First-principles data

When Rh3Co4 [R-3m] is calculated with DFT-PBEsol, the density of electronic states g(E) within roughly 0.2 eV on either side of the Fermi level is 1.392 states/eV per atom, the spin polarisation near the Fermi level is -17.47 % and the maximum local spin moment is 1.787 μB.